DFT results

According to PBEsol on HSE06 geometries, a pair made of a scandium substitutional on magnesium and a scandium substitutional on magnesium (Sc_Mg–Sc_Mg) in magnesium oxide (MgO) (charge +1, spin 1/2, about D2h symmetry, nucleus: Sc with 6 O at 2.11 to 2.17 Å, part of the defect and with the most spin, mean of 2 alike) (remark: not checked against measurements) has a quadrupole coupling eQVzz/h of ⁴⁵Sc of 1.92 MHz.

At the RPBE//rev-vdW-DF2 level, CH3CH2CH2* → CH3CHCH2* + H* on the Si-terminated Mo5Si3(110) surface shows an activation barrier from the adsorbed reactant of 1.20 eV.

According to r2SCAN, a CuBe(111) slab in Pm-3m, #221 (15.4 Å slab, with a stepped cut in a cell of 3.78 × 6.54 Å, for the Cu atom 1.35 Å below the outermost atom) has a Bader charge of -1.84 e and a shortest Cu-Be distance of 2.259 Å.

According to HSE06 at r2SCAN's lattice, a pair made of a vacant oxygen site and a silicon substitutional on yttrium (Va_O–Si_Y) in cubic yttrium oxide in Ia-3, #206 (charge +1, C1 symmetry, local vibrational mode: the 3rd highest of 3, mainly a stretch of O-Si) (remark: its lab check passed, but had no case like this; may lie within the host's longitudinal optical band) has a harmonic wavenumber of 662 cm-1.

According to RPBE//rev-vdW-DF2, conversion of the ring species cyclo[C(CH2CH3)CH2CH2CH2CH2]* to cyclo[C(CH2CH3)CH2CH2CH2CH]* with release of H* onto Co/Si-terminated CoSi2(110) (remark: not checked against measurements) has a reaction energy (each species adsorbed separately) of -0.05 eV.

According to RPBE on rescaled rev-vdW-DF2 geometries, Mg in place of one Mo atom 1.7 Å below the Si-terminated hexagonal MoSi2(10-11) surface (Mg relaxes off the site) (remark: the same calculation in rev-vdW-DF2 missed its lab check on pure metals) has a substitution energy (Mg taken from solid Mg, Mo returned to solid Mo) of 1.48 eV and a segregation energy (from the like site 4.6 Å deep, negative if this site is favored) of -1.17 eV.

At the ωB97M-V//r2SCAN+rVV10 level, the reaction Ga(CH3)3(g) + H* → Ga(CH3)2* + CH4(g) (exchange with a surface group; the molecule's C atom bonds to the surface group's H atom, and the rest of the molecule stays on the surface) at a surface P atom on H-covered GaP(001)-2×2 (one H on each dimer, 1.18 nm² cell) (remark: not checked against measurements) shows a reaction energy (from the separated reactants to the separated products) of -0.93 eV, a reaction energy (from the separated reactants to the separated products, at the best site found) of -1.25 eV and a reaction energy (from the separated reactants to the adsorbed products, before desorption) of -1.16 eV.

At the r2SCAN level, an O atom (bonded to 3 In and 1 Zn; 3.12 Å from the defect) at an O vacancy holding two H (charge +2; as one H on metal and a hydroxyl; the missing O was bonded to 3 In and 1 Zn; nearest metals Zn at 1.8 Å, In at 2.2 Å, In at 2.3 Å, In at 2.8 Å and In at 3.0 Å) in amorphous In-Zn oxide (In:Zn = 1:1) (remark: such values missed their lab check; a learned potential made the glass) shows a quadrupole coupling C_Q of ¹⁷O of -3.16 MHz and a field-gradient asymmetry η of 0.26.

According to RPBE on r2SCAN geometries, vacancy-mediated migration of sodium in tantalum nitride (TaN) in P-6m2, #187 (on Ta's site, paired with a vacancy of Ta) (remark: the same calculation in r2SCAN missed its lab check; a structure wasn't relaxed in its final electronic state) has an activation energy of diffusion at a fixed vacancy concentration of 2.28 eV.

According to r2SCAN+rVV10, the removal of one surface atom as W(g) on Br adsorbed on clean W(110), coverage 3.5 nm⁻² (0.85 nm² cell) (remark: not checked against measurements; an upper bound) has a removal energy (at the easiest site found, with any ligands taken from the surface) of 9.57 eV.

According to r2SCAN with semicore states, an O atom (bonded to 1 In and 2 Ga at 1.83 to 2.12 Å) in amorphous In-Ga-Zn oxide (In:Ga:Zn = 3:2:1) (defect-free, quenched sample 6) (remark: such values missed their lab check; a learned potential made the glass) has a quadrupole coupling C_Q of ¹⁷O of 5.07 MHz.

At the DD-PBE0 on HSE06 geometries level, a pair made of a magnesium substitutional on gallium and an arsenic substitutional on nitrogen (Mg_Ga–As_N) in gallium nitride (GaN) (charge 0, spin 1/2, about C3v symmetry, nucleus: N with 4 Ga at 1.94 to 1.96 Å, 3.32 Å from the atom with the most spin, mean of 3 alike) shows an isotropic ¹⁴N hyperfine coupling a of 5.70 MHz, an axial ¹⁴N hyperfine coupling b (A∥ = a + 2b) of 2.43 MHz, a quadrupole coupling eQVzz/h of ¹⁴N of 0.41 MHz and a net spin on the atom (in its Voronoi cell) of 0.045 electrons.